First-principles data

transition-state theory on HSE06-D3(BJ)//r²SCAN+rVV10 with a ωB97M-V cluster correction gives the reaction O-InMe(dmp)* + NH3 → O-In(NH2)(dmp)* + CH4 (co-reactant's ligand exchange; following O-H* + InMe2(dmp) → O-InMe(dmp)* + CH4; the grafted In is bonded to one O of the surface; dmp = 3-dimethylaminopropyl) on α-cristobalite SiO$_2$(101) slab with 4.9 single Si–OH groups per square nanometer of surface (simulation box cross-sectional area: 1.63 nm2) (remark: r2SCAN+rVV10 missed its lab check on barriers; a higher saddle may lie on the way) a lg(k/s⁻¹) for passage over the barrier from the adsorbed state at 300 °C of 0.7 and a lg(k/s⁻¹) for passage over the barrier from the adsorbed state at 400 °C of 2.4.

transition-state theory on rev-vdW-DF2//r²SCAN+rVV10 predicts that the reaction AsH2C(CH3)3(g) → AsHC(CH3)3* + H* (dissociative adsorption) at the two atoms of one dimer (bare Ge and bare Ge) on Ge(001)-(2×1) with all other surface sites capped by Cl (slab model with a 2.56 nm² lateral cell) (remark: r2SCAN+rVV10 missed its lab check on barriers) has a common logarithm of the rate constant in s⁻¹ for the adsorbed reactant to cross the barrier at 300 °C of 4.6, a common logarithm of the rate constant in s⁻¹ for the adsorbed reactant to cross the barrier at 400 °C of 5.9 and a common logarithm of the rate constant in s⁻¹ for the adsorbed reactant to cross the barrier at 500 °C of 6.8.